Crystal & Space group & Functional & Remark & Energy of mixing from Ga4AsBi3 and B4AsBi3 in the I-42m structure [meV/atom] \\
\hline
monoclinic GaB$_{3}$AsBi$_{3}$ & Cm & LDA & doubtful: it includes the strain energy of another functional's geometry & 86.62 \\